AlRh [Pm-3m], substitutional V on the Rh sublattice at an anti-phase boundary on (110), R = 1/2[1-11], after in-plane sliding away from the ideal structure / r2SCAN meta-GGA / magnetic moment of the vanadium atom on the lattice site closest to the fault 2.35 μB / μ(V) far from the fault 2.22 μB
pristine monoclinic ZrO2(-111), F atom (bonded to C; one of 5 alike) of intact adsorbed hexafluoroacetylacetone (enol), adsorbate coverage of 0.75 per nm² / r2SCAN+rVV10 (remark: at best metastable, as a reacted form is lower) / fluorine–carbon bond length 1.34 angstrom / height h above the top non-H atom of the adsorbate-free slab 1.8 angstrom
bare Ru(0001), reaction NiCp2 → C10H9Ni* + H* (by C-H scission; NiCp2 = bis(cyclopentadienyl)nickel), 1.01 nm² cell / optB88-vdW//r2SCAN+rVV10 (remark: r2SCAN+rVV10 missed its lab check on barriers; crowded by its periodic images) / transition-state level, with the zero of energy at the separated reactants -3.23 eV
Co at the Σ17 (410) symmetric tilt grain boundary ([001] tilt axis) in fcc Cu, replacing copper 3.2 Å from the grain-boundary plane, one solute atom for every 0.79 nm² / r2SCAN meta-GGA (remark: this method missed its lab check) / impurity segregation energy with respect to the substitutional position in bulk Cu (negative = attractive) 0.00 eV
interstitial H in amorphous InGaZnO4 of low density (5.53 g/cm³), 168-atom sample no. 7 / HISS + transition-state theory with r2SCAN prefactors (remark: a learned potential made the glass; the activation energy is too high, to judge by measurements) / trap-limited defect diffusivity at 100 °C as log10(D in cm²/s), EF at the CBM, trapping in charge state -1 -19.3 / trap-limited defect diffusivity at 200 °C as log10(D in cm²/s), EF at the CBM, trapping in charge state -1 -15.5 / trap-limited defect diffusivity at 300 °C as log10(D in cm²/s), EF at the CBM, trapping in charge state -1 -13.0 / trap-limited defect diffusivity at 400 °C as log10(D in cm²/s), EF at the CBM, trapping in charge state -1 -11.3
loss of SH from gas-phase B(SH)3⁺ to form B(SH)2⁺ / ωB97M-V//ωB97X-D3(BJ) (remark: not checked against measurements) / D(0 K) 1.55 eV
surface reaction Al(C2H5)3Cl* + Ti(CH3)Cl2* → Al(C2H5)2Cl* + Ti(C2H5)(CH3)Cl2* on the Al-terminated γ-TiAl(110) surface / harmonic transition-state theory on RPBE//rev-vdW-DF2 (remark: may include the slab's own magnetism) / lg(kf/s⁻¹) at 200 °C, site-normalised, unit coverages 3.2 / lg(kf/s⁻¹) at 300 °C, site-normalised, unit coverages 4.6 / lg(kf/s⁻¹) at 400 °C, site-normalised, unit coverages 5.6
single V atom on freestanding pristine monolayer 1H-WS2 / r2SCAN+rVV10 (remark: this method missed its lab check) / ETS − E_free atom for penetration through the sheet 1.20 eV / energy of the penetration transition state referenced to bulk V 6.11 eV
ZrHfO4 [Pc], interstitial N atom, polar orthorhombic phase, Hf and Zr in alternate (001) planes, charge -1, on the O site with 2 Zr at 2.04 to 2.16 Å and 1 Hf at 2.13 Å, atom: O with 1 N at 1.48 Å, 3 Zr at 2.22 to 2.77 Å and 2 Hf at 2.36 to 2.87 Å, part of the defect / HSE06 ΔSCF on r2SCAN geometries (remark: such values missed their lab check) / ΔEB(O 1s) relative to the perfect-crystal O site average 0.97 eV
Cu5Zr [F-43m], DFT-r2SCAN optimised crystal structure / DFT (PBEsol) / Sharvin conductance per unit area through the (001) plane 0.655 ×10¹⁵ S/m² / Sharvin conductance per unit area through the (110) plane 0.682 ×10¹⁵ S/m² / Sharvin conductance per unit area through the (111) plane 0.664 ×10¹⁵ S/m²
RuAl [Pm-3m], free-standing 0.63 nm thick (110) film, 3 atomic layers / r2SCAN meta-GGA (remark: this method missed its lab check on elements' work functions) / work function 4.77 eV
SiHCl_ads → SiCl_ads + H_ads on silicon-terminated CoSi2(111) / rev-vdW-DF2 (remark: not checked against measurements) / reaction energy relative to isolated adsorbed species, without coadsorbate interactions -0.13 eV
F-Si(110) surface with each top Si atom singly terminated, etch step (*Si)(*SiF)2SiF + H2O(g) + H2O(g) → (*Si)(*SiF)2Si(OH) + HF(g) + H2O(g) (H2O replacing F, with a second H2O as the proton's relay), in-plane cell area of 1.25 nm² / RPBE//r2SCAN+rVV10 (remark: not checked against measurements) / pre-reaction coadsorption energy of the two molecules (negative values indicate binding) -0.20 eV / E_rxn (non-interacting products minus non-interacting reactants) 0.31 eV / reaction energy before product desorption (relative to isolated reactants) 0.77 eV / ΔE for desorbing both volatile reaction products -0.47 eV
sinoite (Si2N2O), vacancy on the N sublattice, total magnetic moment 0 μB for q = -1 and 1 μB for q = -2 / DD-r2SCAN (remark: such barriers missed their lab check, and real ones can be far lower) / classical barrier for electron capture at charge state -1 (configuration-coordinate diagram) 0.00 eV / Marcus-theory energy barrier to electron capture, initial charge -1 0.00 eV
cassiterite (SnO2), Mg replacing Sn, defect charge -2, concentration 1e20 cm⁻³, carrier-phonon scattering not included / PBEsol (partly with r2SCAN force constants) + T-matrix and Boltzmann transport (remark: the same calculation in r2SCAN missed its lab check on dopants that give free carriers; the defect's scattering is probably a little low) / average phonon-defect scattering rate at 1.5 THz 1.0 ns⁻¹ / average phonon-defect scattering rate at 2 THz 3.3 ns⁻¹ / average phonon-defect scattering rate at 3 THz 33 ns⁻¹ / average phonon-defect scattering rate at 4 THz 47 ns⁻¹ / average phonon-defect scattering rate at 6 THz 71 ns⁻¹ / average phonon-defect scattering rate at 8 THz 84 ns⁻¹
SiH3(NMe2) adsorbed on fluorinated bixbyite Y2O3(111), with 3.1 bridging F per nm², coverage 0.52 × 10¹⁴ cm⁻², molecular state / RPBE-D3//r2SCAN+rVV10 (remark: not checked against measurements) / E_ads (negative for stable adsorption) -0.97 eV
elementary step IrF6* + B* → IrF5* + BF* on Ir(111) / RPBE//rev-vdW-DF2 (remark: this method puts whole depositions too far uphill) / reaction energy relative to isolated adsorbed species, without coadsorbate interactions -2.54 eV
In2O3 in the amorphous phase, O atom (bonded to 4 In; 3.98 Å from the defect) at an O vacancy (charge +2; the missing O was bonded to 4 In; nearest metals In at 2.2 Å, In at 2.4 Å, In at 2.4 Å, In at 2.7 Å and In at 4.0 Å) / HSE06 on r2SCAN geometries (remark: such values missed their lab check; a learned potential made the glass; the sign means little, as η is near 1) / oxygen-17 quadrupolar coupling C_Q -0.87 MHz
gaseous GaMe, name: methylgallium / PBE0-D3(BJ)//ωB97X-D3(BJ) / vertical ionization energy 7.83 eV
Mo(110) (clean surface), reaction TaCl5 → TaCl4* + Cl* at a full inhibitor layer of aniline (bound by aniline → C6H6N* + ½ H2; 2.6 per nm²), supercell area of 1.54 nm² / rev-vdW-DF2//r2SCAN+rVV10 (remark: not checked against measurements; the inhibitors move aside, over an unknown barrier) / ΔEr for forming the adsorbed products from the non-interacting reactants -0.10 eV
the gas-phase dissociative electron attachment e⁻ + Ti(NH2)2(NMe2) → Ti(NH2)(NMe2) + NH2⁻ / PBE0-D3(BJ)//ωB97X-D3(BJ) (remark: not checked against measurements; a structure keeps a stray imaginary mode) / thermochemical threshold at 0 K 3.44 eV
wurtzite AlN [P63mc], Si on Al's site next to a vacancy of N, in its lowest form at each charge / DD-r2SCAN (remark: not checked against measurements) / defect relaxation volume in charge state +1 at EF = E_VBM -2.4 Å³ / defect relaxation volume in charge state +1 at EF = E_CBM 4.6 Å³ / formation energy shift per percent of tensile biaxial (001) strain, q = +1, at EF = EV 123 meV/% / dE_f/dε for uniaxial stress ∥ [100] (ε > 0 in tension, q = +1, EF = E_VBM, min. over orientations) 14 meV/% / max ∂E_form/∂ε for [100] uniaxial stress, tension positive, maximum taken over orientations, charge state q = +1, εF = VBM 103 meV/%
Co(0001) (clean surface), reaction Mo(C6H6)2 → Mo(C6H6)* + C6H6*, supercell area of 0.84 nm² / r2SCAN+rVV10 (remark: not checked against measurements; a structure isn't fully relaxed) / energy change from isolated reactants to adsorbed products, surface annealed -2.77 eV
gas-phase reaction Hf(MeCp)2Me(OMe) + H2O → Hf(MeCp)2Me(OH) + MeOH / transition-state theory on PBE0-D3(BJ) (remark: not checked against measurements; the barrier from the reactants' complex may be much higher) / log10(k′/s⁻¹), with k′ the pseudo-first-order rate constant at 100 Pa co-reactant and 200 °C -1.3 / log10(k′/s⁻¹), with k′ the pseudo-first-order rate constant at 100 Pa co-reactant and 300 °C -0.8 / log10(k′/s⁻¹), with k′ the pseudo-first-order rate constant at 100 Pa co-reactant and 400 °C -0.5